Q: What does DFT (r2SCAN) give for Mg3Al (P63/mmc)?
A: The computed bandgap is 0.00 eV.

Task: estimate the r²SCAN+U result for Na₂WF₇ (C2/c).
Answer: Vzz(Na) 0.61 ×10²¹ V/m², electric field gradient asymmetry η at the sodium nucleus 0.61, absolute value of eQV_zz/h at the sodium nucleus 1.53 MHz, frequency of the uppermost Na NQR line 0.809 MHz, Vzz(W) 31.0 ×10²¹ V/m² and electric field gradient asymmetry η at the tungsten nucleus 0.02

Q: What does DFT (r2SCAN) give for Pt₂AuS₄ (P2/m)?
A: The Pt 5d orbital occupancy per atom is 8.4, the barycentre of the filled part of the Pt 5d band referenced to the valence band edge Ev is -3.97 eV, the Au 5d orbital occupancy per atom is 9.6, the barycentre of the filled part of the Au 5d band referenced to the valence band edge Ev is -3.43 eV, the S 3p orbital occupancy per atom is 4.4 and the barycentre of the filled part of the S 3p band referenced to the valence band edge Ev is -4.11 eV.

Q: What does DFT (r2SCAN) give for CoNi₂ (C2/m)?
A: The formation energy per atom is 0.01 eV/atom.

Task: estimate the r²SCAN+rVV10 result for CaMgTe₂ (Pmmn).
Answer: effective mass of electrons along the crystallographic c axis 0.40 m0, me* along a 0.47 m0 and electron effective mass me* along the b direction 0.51 m0

Task: estimate the DFT (r2SCAN) result for Sr₂NiCu₃Sb₄ (P4̄m2).
Answer: ħω_p (intraband, unscreened) 4.30 eV, minimum unscreened plasma energy over polarizations 2.79 eV, lowest plasmon excitation energy 13.60 eV, solar absorptance of an opaque sample 44 %, visible light transmittance of a 10 nm film 40 % and width of the photon-energy range with hyperbolic dispersion 0.27 eV

Q: What does DFT (r2SCAN) give for Rh₃BiH (Pm3̄m)?
A: The Rh 4d orbital occupancy per atom is 8.4, the occupied Rh 4d band centre relative to EF is -2.61 eV, the Bi 6s orbital occupancy per atom is 1.7, the occupied Bi 6s band centre relative to EF is -12.00 eV, the Bi 6p orbital occupancy per atom is 2.9 and the occupied Bi 6p band centre relative to EF is -5.01 eV.

Task: estimate the r²SCAN+rVV10 result for C₁₄H₉Cl₂NO (P2₁).
Answer: absolute value of eQV_zz/h at the nitrogen nucleus 4.27 MHz and frequency of the uppermost N NQR line 3.39 MHz

Task: estimate the DFT (r2SCAN) result for La3ZnGe3 (Imm2).
Answer: d ln M/d ln V -0.45 and hydrostatic bulk modulus 68.2 GPa

Task: estimate the DFT (r2SCAN) result for La₂RhPtZn₄ (Amm2).
Answer: elastic stiffness constant C11 91.5 GPa, elastic stiffness constant C12 99.0 GPa, elastic stiffness constant C13 48.2 GPa, elastic stiffness constant C22 124 GPa, elastic stiffness constant C23 59.5 GPa and elastic stiffness constant C33 121 GPa

Q: What does r²SCAN+U give for Ca₂FeAsO₆ (P4mm)?
A: The Vzz(As) is 1.11 ×10²¹ V/m², the electric field gradient asymmetry η at the arsenic nucleus is 0.00, the absolute value of eQV_zz/h at the arsenic nucleus is 8.31 MHz and the frequency of the uppermost As NQR line is 4.16 MHz.

Q: What does r²SCAN+rVV10 give for BeBrCl (Ima2)?
A: The band gap pressure coefficient is -187 meV/GPa, the computed bandgap volume deformation potential αV is 1.97 eV, the computed V(∂Eg^dir/∂V) is 2.66 eV and the hydrostatic bulk modulus is 10.6 GPa.

Task: estimate the DFT (r2SCAN) result for Pd₃RhTe₂ (Ibam).
Answer: ratio of absorption cross-section to particle volume for a small sphere suspended in water at wavelengths of 400 to 700 nm 20 μm²/μm³ and ratio of absorption cross-section to particle volume for a small sphere suspended in water at wavelengths of 700 to 1350 nm 5.4 μm²/μm³

Task: estimate the DFT (r2SCAN) result for V₂FePd (P4/mmm).
Answer: wavelength of the dip in reflectivity 560 nm and dip reflectivity R_dip 59 %

Q: What does DFT (r2SCAN) give for orthorhombic calcium zirconate (Pnma)?
A: The electron effective mass me* along the b direction is 0.82 m0, the me* along a is 1.0 m0 and the effective mass of electrons along the crystallographic c axis is 1.3 m0.

Task: estimate the DFT (r2SCAN) result for Sr₂PtCu (P2₁/m).
Answer: imaginary part of the interband dielectric function at 0.5 eV 28, imaginary part of the interband dielectric function at 0.75 eV 16, imaginary part of the interband dielectric function at 1 eV 16, imaginary part of the interband dielectric function at 1.25 eV 15, imaginary part of the interband dielectric function at 1.5 eV 14 and imaginary part of the interband dielectric function at 2 eV 13